First-principles data

* Lu4SeS3 (Cmmm): r²SCAN volume 20.1 Å³/atom
* ordered Mg0.5Hg0.5Se0.5Te0.5 (Pmm2, #25): GGA-PBEsol mean electron effective mass 0.06 m_e